Computed values

an extra He atom in amorphous WSi2, in one cell, at the highest saddle of the easiest endless path, with nearby atoms Si 1.68, Si 2.10, W 2.92 Å away, without zero-point energy by PBEsol on rescaled r2SCAN geometries (remark: not checked against measurements; for H in metallic glasses such barriers are mostly above the measured ones; a learned potential made the glass) → apparent activation energy of He permeation per atom, gas-phase reference 3.82 eV, energy barrier to diffusion E_diff 2.64 eV
one additional N atom incorporated in an amorphous Ta50N32O18 matrix, mean across simulation boxes, uncorrected for zero-point motion by DFT (r2SCAN) (remark: not checked against measurements; a cell of the glass isn't fully settled; the settled glass's own saddles weren't calculated, which makes the barrier unsure; an unconverged hop may be higher; exchange with the host's own atoms wasn't searched, and may be easier; for H in metallic glasses such barriers are mostly above the measured ones; a learned potential made the glass) → overall activation barrier per atom for permeation from N2 in the gas phase 0.29 eV
one additional He atom incorporated in an amorphous Ti35Al15N50 matrix, mean across simulation boxes, uncorrected for zero-point motion by RPBE on rescaled r2SCAN geometries (remark: not checked against measurements; leaves out a cell with no converged saddle; for H in metallic glasses such barriers are mostly above the measured ones; a learned potential made the glass) → apparent activation energy of He permeation per atom, gas-phase reference 2.84 eV
an extra O atom in amorphous Ti42C17N41, in one cell, at the highest saddle of the easiest endless path, with nearby atoms Ti 1.88, Ti 2.00, Ti 2.01 Å away, without zero-point energy by PBEsol on rescaled r2SCAN geometries (remark: not checked against measurements; for H in metallic glasses such barriers are mostly above the measured ones; a learned potential made the glass) → E_a per atom for permeation from triplet O2(g) -0.57 eV, energy barrier to diffusion E_diff 2.98 eV
an extra C atom in amorphous Ta50N32O18, mean over cells, without zero-point energy by RPBE on rescaled r2SCAN geometries (remark: not checked against measurements; a cell of the glass isn't fully settled; the settled glass's own saddles weren't calculated, which makes the barrier unsure; leaves out a cell with no converged saddle; for H in metallic glasses such barriers are mostly above the measured ones; a learned potential made the glass) → solution energy plus diffusion barrier per atom, from diamond 2.28 eV
one additional O atom incorporated in an amorphous W50Si20N30 matrix, single supercell, highest saddle of the minimax percolating path, d(Si) = 1.67 Å, d(W) = 2.08, 2.09, 2.58 Å, ZPE-uncorrected by DFT (r2SCAN) (remark: not checked against measurements; for H in metallic glasses such barriers are mostly above the measured ones; a learned potential made the glass) → E_a per atom for permeation from triplet O2(g) -0.54 eV, energy barrier to diffusion E_diff 2.78 eV
one additional Br atom incorporated in an amorphous Ru50Ta50 matrix, in one cell, at the highest saddle of the easiest endless path, with nearby atoms Ru 2.36, Ru 2.42, Ta 2.54, Ta 2.54, Ta 2.61, Ta 2.64 Å away, without zero-point energy by PBEsol on rescaled r2SCAN geometries (remark: not checked against measurements; for H in metallic glasses such barriers are mostly above the measured ones; a learned potential made the glass) → overall activation barrier per atom for permeation from Br2 in the gas phase 4.00 eV
one additional B atom incorporated in an amorphous Ti60Ni40 matrix, mean across simulation boxes, uncorrected for zero-point motion by PBEsol on rescaled r2SCAN geometries (remark: not checked against measurements; the chain of hops may not join up in DFT; a learned potential made the glass) → E_a for permeation per atom, referenced to α-rhombohedral B 0.33 eV
one additional C atom incorporated in an amorphous Ti47N33O20 matrix, in one cell, at the highest saddle of the easiest endless path, with nearby atoms N 1.83, Ti 1.95, Ti 1.96, Ti 2.11, Ti 2.13 Å away, without zero-point energy by DFT (r2SCAN) (remark: not checked against measurements; an unconverged hop may be higher; the chain of hops may not join up in DFT; for H in metallic glasses such barriers are mostly above the measured ones; a learned potential made the glass) → solution energy plus diffusion barrier per atom, from diamond 3.26 eV
one additional C atom incorporated in an amorphous Ta4N matrix, mean across simulation boxes, uncorrected for zero-point motion by RPBE on rescaled r2SCAN geometries (remark: not checked against measurements; a cell of the glass isn't fully settled; the settled glass's own saddles weren't calculated, which makes the barrier unsure; for H in metallic glasses such barriers are mostly above the measured ones; a learned potential made the glass) → solution energy plus diffusion barrier per atom, from diamond 0.79 eV
an extra C atom in amorphous Ti42C17N41, in one cell, at the highest saddle of the easiest endless path, with nearby atoms N 1.37, Ti 2.12, Ti 2.16, Ti 2.68 Å away, without zero-point energy by RPBE on rescaled r2SCAN geometries (remark: not checked against measurements; one hop may have a higher saddle; an unconverged hop may be higher; exchange with the host's own atoms wasn't searched, and may be easier; for H in metallic glasses such barriers are mostly above the measured ones; a learned potential made the glass) → solution energy plus diffusion barrier per atom, from diamond 2.94 eV
one additional H atom incorporated in an amorphous Ta50Si20N30 matrix, mean across simulation boxes, uncorrected for zero-point motion by DFT (r2SCAN) (remark: not checked against measurements; for H in metallic glasses such barriers are mostly above the measured ones; a learned potential made the glass) → overall activation barrier per atom for permeation from H2 in the gas phase 0.92 eV, energy barrier to diffusion E_diff 1.11 eV